Simulation summary

According to r²SCAN+SOC, Ta₃Au₂ (space group I4/mmm) has a volume per atom of 17 Å³ per atom.
At the PBEsol level, ScAlInGaO₆ (space group R3) shows a C44 of 87.45 GPa, a maximum phonon frequency at Γ (simulation cell) of 669.3 cm-1, an enthalpy of mixing ΔH_mix from the R3 end members ScIn₂GaO₆ and ScAl₂GaO₆ of -3.746 meV/atom, a ν_H of 0.304, a v_L (polycrystal) of 7.589 km/s and a polycrystalline transverse sound velocity of 4.029 km/s.